Simulation summary

* MnPtZn2 [Fm-3m], (211) surface: r2SCAN surface energy 1.46 J/m2